Within PBEsol, TlAsI4 in Cmmm, #65 is found to have a calculated energy band gap of 0.28 eV.

Within HSEsol, ordered GeS0.2Se0.2Te0.6 in Cm, #8 (uniaxial strain ε = +2% along [010]) is found to have a calculated energy band gap of 0.77 eV.

Cu3Pd3Sb2 in I-4m2, #119 was studied in PBE, where its calculated energy band gap equals 0.00 eV.

As measured, unstrained AlSb (sphalerite, F-43m) has a band gap of 1.58 eV (300 K, indirect). Within PBE+D3(BJ), wurtzite AlSb (biaxial ε∥ = +1.5%, (0001) plane) is found to have a calculated energy band gap of 0.83 eV.

In experiments on unstrained LiNbO3 (trigonal, R3c), the band gap is 4.2 eV (single crystal). paraelectric LiNbO3 in R-3c (+0.5% biaxial strain in the (11-20) plane) was studied in PBE, where its calculated energy band gap equals 2.47 eV.

EuPd2Ge2 in P4/nmm, #129 (under 8 GPa pressure) was studied in PBE, where its calculated energy band gap equals 0.00 eV.

Experiment gives GeS2 (amorphous, glass) an optical gap of 3.2 eV (approximate). GeS2 in Pa-3, #205 was studied in r2SCAN, where its calculated energy band gap equals 0.00 eV.

As measured, CdS (phase not stated) has a band gap of 2.4 eV (direct, bulk). CdS in P63mc, #186 was studied in PBE0, where its calculated energy band gap equals 2.71 eV.

Within r2SCANh, half-Heusler HfCoBi in F-43m, #216 is found to have a calculated energy band gap of 1.50 eV.

Ta3VO10 in Pm, #6 was studied in optB88-vdW+U, where its calculated energy band gap equals 1.82 eV.

Within PBE+D3(BJ), GeBi2I2 in R-3m, #166 (biaxial ε∥ = -1.2%, (0001) plane) is found to have a calculated energy band gap of 0.00 eV.

Fe3SeO6 in R3, #146 was studied in r2SCAN, where its calculated energy band gap equals 0.00 eV.

Pb4As in I4/mmm, #139 was studied in AM05, where its calculated energy band gap equals 0.00 eV.

Within HSEsol, In5PAs4 in Cm (-4.5% biaxial strain in the (001) plane, other dimensions held) is found to have a calculated energy band gap of 0.86 eV.

Within HSE06@PBE, Ga4SeS3 in P3m1 (+0.8% biaxial strain in the (0001) plane) is found to have a calculated energy band gap of 1.95 eV.

Within HSE06@PBE, GaInBN3 in P3m1 is found to have a calculated energy band gap of 1.81 eV.

BaSrTiSnO6 in F-43m, #216 (biaxial ε∥ = -1.5%, (001) plane) was studied in HSE06+D3(BJ)-ATM, where its calculated energy band gap equals 5.04 eV.

Within PBE0, YSc2AlN4 in Cm, #8 (biaxial ε∥ = +1.5%, (100) plane) is found to have a calculated energy band gap of 2.13 eV.

Within rVV10, GeSb2S2Te2 in R3m (+1% biaxial strain in the (0001) plane) is found to have a calculated energy band gap of 0.56 eV.

Within GW (G0W0 from PBE), ordered Sc0.5Ga0.5N in P3m1, #156 is found to have a calculated energy band gap of 3.09 eV.

Within PBE+D3, ordered ZnSn0.5Ge0.5N2 in Pc, #7 (biaxial ε∥ = -0.5%, (010) plane) is found to have a calculated energy band gap of 0.85 eV.

Ti2CSi in Pmmn, #59 (under 3 GPa pressure) was studied in LDA, where its calculated energy band gap equals 0.00 eV.

Within WC, Cu3Au-type Ag3Au is found to have a calculated energy band gap of 0.00 eV.

BaPbSn2O6 in Amm2, #38 (+1.6% biaxial strain parallel to (001), zero out-of-plane strain) was studied in HSE06@PBE, where its calculated energy band gap equals 1.85 eV.